r2SCAN on HSE06 geometries gives a pair made of substitutional Bi and substitutional C in germanium (at the measured lattice, charge 0, spin 1/2, about C3v symmetry, nucleus: Ge with 3 Ge at 2.43 Å and 1 Bi at 2.72 Å, 4.47 Å from the atom with the most spin, mean of 3 alike) (remark: the isotropic part lacks core polarization) an a_iso(⁷³Ge) of -18.9 MHz and a ⁷³Ge axial hyperfine parameter b (defined by A∥ = a + 2b) of -3.80 MHz.